First-principles data

Compound & Space group & Case & Functional & Remark & Result \\
\hline
LaRhNiGa2 & P4/nmm & - & DFT-PBEsol & - & N(E) within ~0.2 eV of EF 0.585 states/eV per atom; Hill-averaged shear modulus GH 38.49 GPa; modulus of elasticity (Hill average) 104.3 GPa; elastic tensor component C11 174.9 GPa; elastic tensor component C12 85.71 GPa; elastic tensor component C13 95.99 GPa \\
PtAu3 & I4/mmm & - & DFT-HSE06 & - & N(E) within ~0.2 eV of EF 0.200 states/eV per atom \\
InSn2Se4 & I-42d & (110) surface, 10.4 Å film & DFT-PBEsol & - & N(E) within ~0.2 eV of EF 0.380 states/eV per atom \\
LaGaAl3 & I4mm & (100) surface, 4.3 Å film & DFT-HSE06 & doubtful & N(E) within ~0.2 eV of EF 0.526 states/eV per atom \\